Calculated properties

silicon-rich hydrogenated amorphous silicon nitride (SiN:H) with 13% H (modelled as Si52N56H16), reaction Si-H + HCl → Si-Cl + H2 of one molecule with one Si-H bond, at one 1.48 Å bond picked as typical, with the attacked Si bonded to 1 H and 3 N, and the leaving H to 1 Si / rev-vdW-DF2 on r2SCAN+rVV10 geometries (remark: the same calculation in r2SCAN+rVV10 missed its lab check on reaction energies; the glass is a bond-switching model) / ΔE_rxn (vs. free molecule + empty glass, by-product removed to the gas phase, negative = favourable): -0.83 eV
surface-hydroxylated (0001) α-Al2O3 (areal density of bridging OH = 15.3 nm⁻²), C atom (in a molecule with no bond to the surface; bonded to 2 H and 2 C; one of 2 alike) of intact adsorbed (benzene)(1,3-cyclohexadiene)ruthenium, surface coverage 0.73 nm⁻² / HSE06 ΔSCF on r2SCAN+rVV10 geometries (remark: not checked against measurements) / core-level C 1s binding-energy shift (relative to C bonded to 2 H and 2 C in gaseous Ru(C6H6)(chd)): -0.71 eV
gaseous SiCl3(NEt2), name: trichloro(diethylamino)silane / binary-encounter-Bethe (BEB) theory on G0W0 levels//ωB97X-D3(BJ) (remark: not checked against measurements) / electron energy at the ionization cross section maximum: 72 eV
reaction Ir(MeCp)(cod)* → Ir(cod)* + (MeCp)* on Ir(211), cod: 1,5-cyclooctadiene / harmonic transition-state theory on r2SCAN+rVV10//rev-vdW-DF2 (remark: the same calculation in rev-vdW-DF2 missed its lab check on barriers; an adsorbate's ring lies on the surface, and has nearly left its metal) / log10 k_f(200 °C) in s⁻¹: 10.5 / log10 k_f(300 °C) in s⁻¹: 10.9 / log10 k_f(400 °C) in s⁻¹: 11.2
ScBr3* + H* → ScBr2* + HBr* on ScSi(010) (axes c < a < b) with mixed Sc/Si termination / rev-vdW-DF2 (remark: this method missed its lab check; the path's real top is probably higher; probably too high; only an estimate, as no saddle converged; the top lies below the separated reactants or products) / activation energy relative to the separately adsorbed reactants: 2.93 eV
dissociation of adsorbed SiH3Cl into adsorbed SiH2Cl and H on Co/Si-terminated CoSi(100) at a preadsorbed Si coverage of 13.7 nm⁻², 1.17 nm² of surface per periodic cell / r2SCAN+rVV10//rev-vdW-DF2 (remark: the same calculation in rev-vdW-DF2 missed its lab check on clean surfaces' barriers; the slab's lower magnetic state isn't used) / intrinsic activation energy of the surface step, from the adsorbed reactant: 0.50 eV / reverse activation energy relative to the separately adsorbed products: 1.52 eV / transition-state level on the energy profile, with the gas-phase reactant as zero: 0.14 eV
isolated slab with 6 metal-atom layers built from bulk antipolar Pbca HfO2 in the (100) orientation, hkl in the 10.0 × 5.2 × 5.0 Å cell setting, O → 2 Cl substitution at a coverage of 1 per 26 Å² on each surface / one-shot HSE06 on r2SCAN+rVV10 orbitals and geometries (remark: not checked against measurements; the bare film is only metastable) / substitution energy per O replaced with 2 Cl, relative to the clean slab, with HCl as reactant and H2O as by-product (negative if exothermic): -1.269 eV / ionisation energy change ΔIE from the bare film (bulk band-edge reference, two-face average): 1.06 eV
a-InGaZnO (In:Ga:Zn = 2:3:1), Ga atom (bonded to 5 O; 2.43 Å from the defect) at interstitial H (charge -1; as a hydroxyl; nearest metals Ga at 2.3 Å, Ga at 2.4 Å, In at 2.7 Å, In at 2.8 Å and In at 3.0 Å) / DFT-r2SCAN (remark: not checked against measurements; a learned potential made the glass; metals trap two of the electrons, and in HSE06 such forms are almost never as stable as charge +1; includes a lasting rearrangement of the glass; without the cell's charged background, about 0.2 eV higher per unit of positive charge; with the core hole its sign may differ) / Ga 1s binding energy shift in the initial-state approximation, relative to the Ga mean in the pristine film: -0.28 eV / initial-state ΔBE(Ga 1s) vs. the same atom without the defect: 0.12 eV
underdense amorphous InGaZnO4 of density 4.75 g/cm³, O atom (neighbours Zn at 1.82 Å (which has 3 O), In at 2.10 Å (5 O), In at 2.23 Å (5 O); 3.91 Å from the defect) at an O vacancy (charge 0; the missing O was bonded to 3 In and 1 Ga; nearest metals In at 2.0 Å, Ga at 2.0 Å, In at 2.2 Å, In at 2.5 Å and Zn at 3.5 Å), smeared by 1 eV, energy axis anchored to the peak position measured for ZnO / LAK with a full core hole on r2SCAN geometries (remark: such values missed their lab check; a learned potential made the glass) / O K-edge absorption onset at a cross section of 0.25 Mb: 530.47 eV / intensity-weighted mean energy of the O K-edge absorption (528–548 eV): 538.45 eV / O K-edge NEXAFS peak position (1st of 5): 532.8 eV / hν at the 2nd of 5 O K-edge absorption maxima: 536.1 eV / energy of the 3rd of 5 peaks in the O K-edge XAS spectrum: 538.4 eV / X-ray absorption peak energy E_p (O K edge, 4th of 5 peaks): 542.8 eV
AlH(CH3)2* + NiCl2* → AlH(CH3)2Cl* + NiCl* on Ni2Al3(10-11) (Al termination) / harmonic transition-state theory on optB88-vdW//rev-vdW-DF2 (remark: the same calculation in rev-vdW-DF2 missed its lab check on barriers) / common logarithm of the rate constant of the forward reaction in s⁻¹ per site, at 200 °C and unit coverages: 8.3 / common logarithm of the rate constant of the forward reaction in s⁻¹ per site, at 300 °C and unit coverages: 9.0 / common logarithm of the rate constant of the forward reaction in s⁻¹ per site, at 400 °C and unit coverages: 9.4 / log10 of the backward rate constant in site⁻¹ s⁻¹ at 300 °C and unit coverages: 8.4
Ta [Im-3m, No. 229], O interstitial at a ⟨100⟩ edge dislocation, ⟨100⟩(011) slip system, dislocation line along ⟨011⟩, one defect every 9.3 Å along the dislocation / r2SCAN on PBEsol geometries (remark: this method missed its lab check) / segregation energy to the dislocation, sign chosen so that positive means attraction: 0.72 eV
rutile TiO2, Ni_Ti, charge +1, spin 1/2, about C1 symmetry, nucleus: Ti with 6 O at 1.82 to 2.24 Å, 2.24 Å from the atom with the most spin / PBEsol on HSE06 geometries (remark: hardly checked against measurements for such a metal; this charge is never the stable one; the ground state is unsure) / ⁴⁷Ti Fermi contact term a_iso: 1.21 MHz / axial component of the ⁴⁷Ti hyperfine tensor, (A∥ − a_iso)/2: -0.07 MHz
amorphous Si3N4 surface terminated with 4.3 NH2 and 4.3 NH per nm², etch step (*N)SiF3 + HF(g) + H2O(g) → *NH + H2O(g) + SiF4(g) (HF breaking the last Si-N back bond, with H2O as the proton's relay; once the site has reacted with 2 HF; the site also has a dative bond to *NH2), Si site with initial bond lengths Si–F 1.61, 1.61 and 1.63 Å, Si–N 1.72 and 2.15 Å, cleavage of the 1.72 Å bond, 1.16 nm² surface cell / transition-state theory on r2SCAN+rVV10 (remark: this method missed its lab check on barriers; a higher saddle may lie on the way; its edge-sharing tetrahedra may be unusually reactive; one patch of a glass that a learned potential made; one site of one small amorphous model; the surface is metastable, as it has a lower form) / decadic logarithm of the barrier-crossing rate constant in s⁻¹ from the adsorbed state at 25 °C: -14.2 / decadic logarithm of the barrier-crossing rate constant in s⁻¹ from the adsorbed state at 250 °C: -3.4 / decadic logarithm of the barrier-crossing rate constant in s⁻¹ from the adsorbed state at 600 °C: 2.4
amorphous Ga-Zn mixed oxide with a molar Ga-to-Zn ratio of 2:1, Ga atom (bonded to 4 O at 1.83 to 1.90 Å), non-defective cell, melt-quench realization 3 / DFT-r2SCAN (remark: such values missed their lab check; a learned potential made the glass) / quadrupole interaction constant C_Q of the ⁷¹Ga nucleus: -12.3 MHz / quadrupole asymmetry parameter η: 0.39
La+Mo co-substituted Hf0.5Zr0.5O2 with the tetragonal P42/nmc structure (cation-site fractions: 12.5% La, 6.25% Mo), stress-free, Hf13Zr13La4Mo2O64 SQS supercell, one configuration / DFT-r2SCAN (remark: the same calculation in r2SCAN+rVV10 missed its lab check; the tetragonal cell is distorted, and is tetragonal only on average) / direction-averaged clamped-strain static permittivity: 34.7 / smallest principal value of ε_r^S (static): 22.7 / intermediate principal static dielectric constant (strain-clamped): 38.2 / ε_max^S (static, largest principal value): 43.4
excess fluorine atom in a-Ru80P20, single cell, lowest-energy site, Ru neighbors at 2.06, 2.11, 2.51 and 2.61 Å, no ZPE / RPBE on rescaled r2SCAN geometries (remark: not checked against measurements; a learned potential made the glass) / solution energy E_sol at the lowest-energy site (per atom, referenced to F2 gas): -0.61 eV
the reaction 11/8 Mo5Si3(s) + MoOCl4(g) → 21/8 Mo3Si(s) + 1/2 SiO2(s) + SiCl4(g) / rev-vdW-DF2 (remark: this method missed its lab check, putting depositions too far uphill) / ΔE_el for the reaction: -3.15 eV / free energy of reaction, ΔG_r, at 200 °C and a partial pressure of 1 bar for each gas: -2.91 eV / free energy of reaction, ΔG_r, at 300 °C and a partial pressure of 1 bar for each gas: -2.87 eV / free energy of reaction, ΔG_r, at 400 °C and a partial pressure of 1 bar for each gas: -2.82 eV
one B atom on free-standing monolayer h-BN with a four-atom hole (one B and its three neighbours), at the top of the permeation barrier / HSE06-D3(BJ) on r2SCAN+rVV10 geometries (remark: bonds of the sheet break open; changing places with one of the sheet's atoms may be far easier) / total magnetic moment: 1 μ_B / computed Γ-point energy gap E_g in a supercell with 68 sheet atoms: 2.24 eV
an extra Co atom in amorphous Sc2O3, mean over cells' lowest sites / HSE06 on r2SCAN geometries (remark: not checked against measurements; a learned potential made the glass) / triple donor level (+3/+2) above E_v: 1.64 eV / double donor level (+2/+1) above E_v: 3.47 eV / donor level (+1/0) above E_v: 4.31 eV
ceria (CeO2) [Fm-3m], Ag on Ce's site / DFT-HSE06 (remark: less sure for a partly filled d or f shell; r2SCAN misplaces the host's 4f levels; the host's gap may be too narrow) / transition level (+4/+2) above E_v: 1.02 eV / transition level (+4/+2) below E_c: 2.61 eV / transition level (+2/−1) above E_v: 1.54 eV / transition level (+2/−1) below E_c: 2.09 eV / transition level (−1/−3) above E_v: 1.91 eV / transition level (−1/−3) below E_c: 1.72 eV
c-Si, Ni_i-Sn_Si, charge +1, spin 1/2, about Cs symmetry, nucleus: Si with 4 Si at 2.36 Å, 5.9 Å from the atom with the most spin, mean of 2 alike / DFT-HSE06 (remark: sensitive to the k-mesh) / atomic spin population (Voronoi partitioning): 0.015 electrons / net s-electron spin within the atom's projector augmented-wave sphere: 0.001 electrons / l = 1 component of the spin population in the atom's PAW sphere: 0.006 electrons / d-projected spin magnetization within the atom's PAW sphere: 0.001 electrons
zinc-blende BAs, Re_B, μ_i = μ_i(pure element) for every species / r2SCAN with HSE06 band edges (remark: not checked against measurements) / ΔH_f (E_F = E_VBM + E_g/2): 4.07 eV / defect charge state q (E_F at midgap): 0.00 e
NiSi [Pnma], randomly placed Mo atoms on Ni sites, 3.1 per 100 lattice sites, or 6% of the Ni sites / r2SCAN on PBEsol geometries (remark: a cell changed shape, which a film might not allow) / Fermi-level DOS per atom: 0.28 states/(eV atom)
a Si dangling bond (backed by two Si and one Ge) near the interface of HfO2/SiO2 on Si0.5Ge0.5(001) strained to Si, 0.6 Å into the Si0.5Ge0.5 from interface 4, the lower (001) face of Si0.5Ge0.5 against SiO2, total charge +1, reaction: Si-H + H on an anion → bare Si + H2 / HSE06 + transition-state theory with a kT/h prefactor (remark: one path at one site in one model; the reactants have a lower arrangement; this method missed its lab check) / log10 of the ZPE-corrected forward rate constant in s⁻¹ at 125 °C: -0.6 / log10 of the ZPE-corrected forward rate constant in s⁻¹ at 400 °C: 5.2
amorphous Ga-Zn mixed oxide with a molar Ga-to-Zn ratio of 5:1, O atom (neighbours Ga at 1.91 Å (which has 4 O), Ga at 1.93 Å (4 O), Ga at 2.00 Å (4 O); 2.1 Å from the defect) at an O vacancy (charge +2; the missing O was bonded to 3 Ga; nearest metals Ga at 1.9 Å, Ga at 2.8 Å, Ga at 2.9 Å, Ga at 3.1 Å and Ga at 3.6 Å) / DFT-r2SCAN (remark: such values missed their lab check; a learned potential made the glass; includes a lasting rearrangement of the glass) / ¹⁷O quadrupolar coupling constant C_Q: 7.40 MHz / quadrupole asymmetry parameter η: 0.20
Ga(hfac)3 molecular crystal, P21/c molecular solid, 4 f.u. in each primitive cell, hypothetical packing borrowed from the analogous chromium compound / r2SCAN-D4//rev-vdW-DF2 (remark: the same calculation in rev-vdW-DF2 missed its lab check on differences between like compounds; melting and decomposition are ignored; this method overstates metal-organics' vapor pressures, on average over tenfold; a very soft mode may overstate the entropy and pressure) / log10 of the vapor pressure in Pa at 0 °C: -1.9 / log10 of the vapor pressure in Pa at 25 °C: 0.0 / log10 of the vapor pressure in Pa at 50 °C: 1.7
Ga2O3 in the amorphous state, O atom (bonded to 4 Ga; to 3 Ga without the defect; 2.36 Å from the defect) at interstitial H (charge -1; as H on metal; nearest metals Ga at 1.7 Å, Ga at 1.8 Å, Ga at 2.6 Å, Ga at 2.9 Å and Ga at 3.2 Å) / DFT-r2SCAN (remark: such values missed their lab check; a learned potential made the glass; usually not the lowest form at this charge) / ¹⁷O quadrupolar coupling constant C_Q: 5.22 MHz / quadrupole asymmetry parameter η: 0.52
gaseous BCl2(O2CH), name: dichloro(formato)borane / binary-encounter-Bethe (BEB) theory on Hartree-Fock orbitals with an ωB97M-V threshold (remark: not checked against measurements) / total electron impact ionisation cross-section at 12 eV: 0.0410 Å²
monolayer GeS (SnS type), at +1% biaxial strain, in a form that is relaxed from a start with the two planes slid opposite ways, and the metals close together between the chalcogens, on the polar form's lattice / DFT-PBEsol (remark: not checked against measurements) / energy relative to the polar phase: 73.83 meV per 4-atom cell
pristine W(110) slab, band of the skeletal bend at N bonded to two C and two W (mixed with the skeletal bend at W bonded to N and 10 W; the 3rd highest in wavenumber of 3 such; one mode per cell) at the reacting site after the step SiMe3(NMe2) → SiMe3* + NMe2*, cell covering 1.1 square nanometres / DFT-PBEsol (remark: such values missed their lab check in r2SCAN+rVV10; the product may have lower forms) / ω_harm: 315 cm⁻¹
GaP(110) surface without adsorbates, neutral Zn atom on Ga's site, cell cross-section 1.25 nm² parallel to the surface / r2SCAN+rVV10 / average Zn–host bond length in the topmost atomic layer: 2.31 Å / d_mean of the Zn–host bonds, Zn in the 2nd atomic layer: 2.37 Å / average Zn–host bond length for Zn in the third atomic layer: 2.35 Å / average bond length between Zn and its host neighbors in the fourth atomic layer: 2.34 Å / mean distance from zinc in the sixth atomic layer to its bonded host neighbours: 2.34 Å
gaseous YCl3(thf)⁻, doublet, anion of: trichloro(tetrahydrofuran)yttrium / ωB97X-D3(BJ) / net Hirshfeld charge on the Y atom: 0.16 e / minimum Hirshfeld charge on a single Cl atom: -0.41 e / most positive Cl net atomic charge by Hirshfeld partitioning: -0.38 e / Hirshfeld partial charge on the C4H8O ligand: 0.02 e / Hirshfeld N_α − N_β for the Y atom: 0.84 / lowest Hirshfeld spin population (N_α − N_β) on one Cl atom: 0.01